{"compound": "ceria (ceric oxide)", "system": "vanadium-for-Ce substitution, μi = μi(pure element) for every species", "method": "hybrid DFT (HSE06)", "remark": "a hybrid suits this metal reservoir poorly; not checked against measurements", "midgap formation energy [eV]": 4.05, "equilibrium charge state for a mid-gap Fermi level [e]": 1, "formation energy (charge +2, Fermi level at VBM) [eV]": 1.63, "formation energy (charge +1, Fermi level at VBM) [eV]": 2.24, "formation energy (charge -1, Fermi level at VBM) [eV]": 8.16}
{"compound": "GaAl3P4", "space_group": "P-43m", "system": "Re on Ga's site, an ordered alloy, with the pure elements as reservoirs", "method": "hybrid DFT (HSE06)", "remark": "a hybrid suits this metal reservoir poorly; not checked against measurements", "midgap formation energy [eV]": 3.10, "equilibrium charge state for a mid-gap Fermi level [e]": 0.00, "formation energy (charge +2, Fermi level at VBM) [eV]": 1.98, "formation energy (charge +1, Fermi level at VBM) [eV]": 2.23, "formation energy (charge 0, Fermi level at VBM) [eV]": 3.10, "formation energy (charge -1, Fermi level at VBM) [eV]": 5.22}
{"compound": "zinc blende boron monoarsenide", "system": "Ar interstitial (Ar_i), μi = μi(pure element) for every species", "method": "r²SCAN with HSE06 band edges", "remark": "a lower state may be missing; not converged with the cell's size; not checked against measurements", "midgap formation energy [eV]": 11.29, "equilibrium charge state for a mid-gap Fermi level [e]": 0.00}
{"compound": "HfZrO4", "space_group": "Cmmm", "system": "Ca on Hf's site, with the pure elements as reservoirs", "method": "hybrid DFT (HSE06)", "remark": "a hybrid suits this metal reservoir poorly; not checked against measurements", "midgap formation energy [eV]": 3.52, "equilibrium charge state for a mid-gap Fermi level [e]": -2, "formation energy (charge +1, Fermi level at VBM) [eV]": 6.84, "formation energy (charge -2, Fermi level at VBM) [eV]": 8.87}
{"compound": "tetragonal lead(II) titanate", "space_group": "P4mm, no. 99", "system": "Ce-for-Ti substitution (Ce_Ti), μi = μi(pure element) for every species", "method": "r²SCAN with HSE06 band edges", "remark": "not checked against measurements", "midgap formation energy [eV]": 0.45, "equilibrium charge state for a mid-gap Fermi level [e]": 0.00}
{"compound": "zinc blende cadmium(II) telluride", "space_group": "F-43m, no. 216", "system": "O interstitial (O_i), μi = μi(pure element) for every species", "method": "hybrid DFT (HSE06)", "remark": "a lower state may be missing; not checked against measurements", "midgap formation energy [eV]": 0.24, "equilibrium charge state for a mid-gap Fermi level [e]": 0.00, "formation energy (charge 0, Fermi level at VBM) [eV]": 0.24, "formation energy (charge -2, Fermi level at VBM) [eV]": 2.90}
{"compound": "Al3 In1 P4", "space_group": "P-43m, no. 215", "system": "I-for-P substitution (I_P), chemically ordered alloy, elemental reservoirs (Δμi = 0 for all species)", "method": "rev-vdW-DF2 with HSE06 band edges", "remark": "not converged with the cell's size; not checked against measurements", "midgap formation energy [eV]": 1.91, "equilibrium charge state for a mid-gap Fermi level [e]": 2}
{"compound": "luzonite Ga3AlAs4", "space_group": "P-43m", "system": "interstitial Ru, an ordered alloy, with the pure elements as reservoirs", "method": "r²SCAN with HSE06 band edges", "remark": "a lower state may be missing; not checked against measurements", "midgap formation energy [eV]": 2.70, "equilibrium charge state for a mid-gap Fermi level [e]": 0.00}